Computed values

Crystal, Symmetry, Case, Method, Remark, γ_surf [J/m2]
Sc3As2S, Immm, "(001) surface, 11.3 Å film", DFT (PBEsol), -, 1.54
BaLaNO, Pca21, "(100) surface, 7.4 Å film", r2SCAN meta-GGA, -, 0.64
Ti4CoGe3, I4/mcm, "(101) face, 11.0 Å thick film", r2SCAN meta-GGA, -, 1.84
Ti6CuTe2, P-62m, "(10-10) face, 12.2 Å thick film", DFT-LDA, doubtful: it includes the strain energy of another functional's geometry, 1.54
Pb3CdSeTe3, Amm2, "(010) face, 8.8 Å thick film", r2SCAN meta-GGA, -, 0.28
Cs2AgNbS4, Fddd, "(010) face, 10.6 Å thick film", r2SCAN+D3(BJ)+SOC, doubtful: it includes the strain energy of another functional's geometry, 0.30
Ba2GeO2S2, P21/m, "(010) face, 15.3 Å thick film", HSE06 hybrid DFT, -, 0.43
ZrNi4P2, P42/mnm, "(001) surface, 3.5 Å film", MACE-MPA-0 (machine-learned potential), -, 1.84
Ti2InN MAX phase, -, "(11-20) face, 7.6 Å thick film", r2SCAN meta-GGA, -, 1.88
LaIrNi2, R3m, "(11-20) face, 4.2 Å thick film", r2SCAN meta-GGA, -, 1.74
Mg5ZnO6, P-4m2, "(110) surface, 4.0 Å film", rigid-ion Morse (force field), -, 0.91
CeIrSb, Pnma, "(010) face, 9.1 Å thick film", r2SCAN meta-GGA, -, 1.12
SrRuIrSi2, I-4m2, "(100) face, 6.2 Å thick film", HSE06 hybrid DFT, doubtful: it includes the strain energy of another functional's geometry, 1.92
ScCu3Ga2, P63/mmc, "(10-10) face, 10.7 Å thick film", DFT-LDA, doubtful: it includes the strain energy of another functional's geometry, 1.75
Cu3Si2, R-3m, "(10-11) face, 9.3 Å thick film", N12, doubtful: it includes the strain energy of another functional's geometry, 1.46
CaFe2Si2, I4/mmm, "(101) face, 10.8 Å thick film", MACE-MPA-0 (machine-learned potential), -, 1.63
LaRh2CoGa4, R-3m, "(11-20) face, 10.4 Å thick film", WC, doubtful: it includes the strain energy of another functional's geometry, 1.54
Ba2MgF6, P-3m1, "(10-10) face, 19.9 Å thick film", r2SCAN+SOC, doubtful: it includes the strain energy of another functional's geometry, 0.71
BaZnCl4, Pbcn, "(001) face, 3.4 Å thick film", r2SCAN+D4, -, 0.29
Mg3Y3IrZn2, P-62m, "(10-10) face, 6.2 Å thick film", HSE06 hybrid DFT, doubtful: it includes the strain energy of another functional's geometry, 1.10
Au2Cu, I4/mmm, "(001) face, 5.7 Å thick film", DFT (PBEsol), -, 1.00
orthorhombic palladium monogermanide, -, "(110) face, 7.6 Å thick film", r2SCAN meta-GGA, -, 1.30
ZrAgZn2, Fm-3m, "(110) face, 6.8 Å thick film", r2SCAN meta-GGA, -, 1.47
dicopper tin trisulfide, Imm2, "(010) face, 22.8 Å thick film", r2SCAN meta-GGA, -, 0.36
ordered Hf0.5Ti0.5Se2, Imma, "(110) face, 10.3 Å thick film", vdW-DF-cx, doubtful: it includes the strain energy of another functional's geometry, 0.63
La3RhPt2In3, P-62m, "(10-10) face, 13.3 Å thick film", r2SCAN meta-GGA, -, 1.14
Ba3Pd4Zn4, I-43m, "(100) face, 7.9 Å thick film", DFT (PBEsol), -, 0.92
Pd3NiCu2, P4/mmm, "(110) face, 6.2 Å thick film", r2SCAN meta-GGA, doubtful: it includes the strain energy of another functional's geometry, 1.64
Ca3TaN3, Cmcm, "(001) face, 10.2 Å thick film", PET-MAD-S 1.6 (machine-learned potential), -, 0.86
TiCrC, R3m, "(11-20) face, 7.4 Å thick film", DFT (PBEsol), -, 3.17
Y2ScCu3, P4/mmm, "(110) face, 9.5 Å thick film", MACE-MPA-0 (machine-learned potential), -, 0.95
Sr3Al2Sn4, C2/m, "(010) surface, 9.1 Å film", MACE-MPA-0 (machine-learned potential), -, 0.59